Computed values

HfSn3S7Se (space group P3m1)
functional: r2SCAN+rVV10
energy of formation: -0.89 eV/atom